Compound  Space group  System  Method  Calculated E_g [eV]
rhombohedral Be3HgS3Se  R3m  -  HISS  2.64
cubic Mg4SSe3  Pm-3m  at 6 GPa  DD-PBE0  3.04